## clean monoclinic ZrO2(-111) surface, reaction Zr* + 2 Zn(CH3)2(g) → [2 Zn in Zr's place]* + Zr(CH3)4(g) at a top Zr atom (originally bonded to 6 O), 1.33 nm² surface cell
RPBE//r2SCAN+rVV10 results
remark: not checked against measurements
energy of reaction for the conversion: 5.43 eV